Simulation summary

| formula | symmetry | functional | result |
|---|---|---|---|
| MnWV4 | F-43m, no. 216 | PBEsol | mean density of states in a window of roughly ±0.2 eV centred on EF 0.902 states/eV per atom; spin polarization ratio near the Fermi energy 57.94 %; Voigt–Reuss–Hill shear modulus 77.80 GPa; modulus of elasticity (Hill average) 206.8 GPa; C11 307.0 GPa; C12 148.5 GPa |
| ScGaN2 | Cm | RPA@r2SCAN | E_form -1.13 eV per atom |